DFT results

When a 2D form of Cd1 I2 (R3̄m, rhombohedral) (layer count 4) is calculated with DFT (LDA), the effective mass of electrons is 0.44 m_e.

When LiNbO3-type ZnGeO₃ is calculated with DFT (LDA), the effective mass of electrons is 0.24 m_e.

When Au1 Br2 Cl1 K3 Rb1 (Pm, monoclinic) is calculated with DFT-r2SCAN, the effective mass of electrons is 0.69 m_e.

We ran rVV10 on a 2D form of Ba1 Bi2 O4 (R3̄m, rhombohedral) (layer count 2) and found that its effective mass of electrons is 2.51 m_e.

When SbH4I (P4/nmm) is calculated with r2SCAN+D3(BJ), the effective mass of electrons is 1.12 m_e.

We ran r2SCAN+D3(BJ)-ATM on In2 O5 Zn2 (R3m, rhombohedral) and found that its effective mass of electrons is 0.19 m_e.

When Lu1 Po2 Tl1 (R3̄m, rhombohedral) is calculated with EV93, the effective mass of electrons is 0.43 m_e.

We ran DFT-r2SCAN on MgHgS2 (Cm) and found that its effective mass of electrons is 0.20 m_e.